* Ba3Cr7La7O30Ti3 (P1): r2SCAN+U m* of holes at 2° from the a-axis 6.1 m₀, hole effective mass along the b axis 10 m₀, m_h* (⊥ ab plane) 43 m₀